Cr8SnMo7F48 (space group R-3)
functional: r²SCAN+U
incompressibility: 30 GPa

Ti4HfN4 (space group I4/m)
functional: DFT (r2SCAN)
incompressibility: 246 GPa